SCAN run on Cd2HgS3 in P3m1, (11-20) surface plane, 6.2 Å thick film finished: calculated direct band gap = 1.667 eV
evGW@r2SCAN run on SrHOBr in C2/m, sulfur dopant on an oxygen site, on 1 of 8 sublattice sites finished: calculated largest energy gap near the Fermi level = 6.904 eV, calculated ε(lowest unoccupied) − ε(highest occupied) = 6.904 eV
r2SCAN run on Co7Al11Ge in P1, close pair finished: unit cell dimension a = 7.371 Å, unit-cell parameter b = 8.239 Å, lattice parameter c = 8.709 Å, closest separation of the Ge atom pair = 2.824 Å
HISS run on Hf4SiC2 in P21/m, neutral vacant hafnium site (3-fold site), 28-site supercell finished: electronic DOS in a window of about ±0.4 eV centered on the Fermi energy = 0.311 states/eV per atom
rVV10 run on Sn2Ge2SSe7 in P1, aluminum dopant on a germanium site (next to 6 Se), on 1 of 4 sublattice sites (remark: doubtful: it relaxed to a cell whose proportions differ from the given one's by over 8%) finished: electronic DOS in a window of about ±0.4 eV centered on the Fermi energy = 0.464 states/eV per atom
rVV10 run on TiSnPtSe6 in P312, sheet, 1 layer (remark: doubtful: the gap is so narrow that the bands may be inverted) finished: directionally averaged hole effective mass (harmonic mean) = 0.222 m_0
rev-vdW-DF2 run on RuPt4Pd in P4/mmm, (110) surface plane, 7.7 Å thick film finished: electronic DOS in a window of about ±0.2 eV centered on the Fermi energy = 1.491 states/eV per atom
r2SCAN run on CaY2Pd in P4/mmm, neutral vacant calcium site, 32-site supercell finished: average outward displacement of the defect's nearest neighbors = -0.100 Å, maximum host-atom displacement Δr_max = 0.554 Å